Computed values

| crystal | theory | result |
|---|---|---|
| cubic rhodium silicide (110)/orthorhombic strontium stannate (001) | r²SCAN+rVV10 | closest atomic contact across the interface 1.59 angstrom; interface dipole 0.617 eV |
| tetragonal NbGa3(001)/tetragonal lanthanum fluorosulfide (001) | r²SCAN+rVV10 | closest atomic contact across the interface 2.64 angstrom; interface dipole -0.225 eV |
| tetragonal Hf5Te4(100)/tetragonal copper aluminum ditelluride (110) | r²SCAN+rVV10 | closest atomic contact across the interface 2.63 angstrom; interface dipole -1.13 eV |
| monoclinic indium niobate (010)/trigonal silica(10-10) | r²SCAN+rVV10 | closest atomic contact across the interface 1.69 angstrom |